{"compound": "MgCd5S6", "space_group": "P3m1", "method": "HSE06@PBE", "calculated minimum direct energy gap [eV]": 2.316}
{"compound": "HfZrS4", "space_group": "P-3m1", "system": "pressurized to 2 GPa", "method": "DFT-LDA", "V/N [Å3/atom]": 20}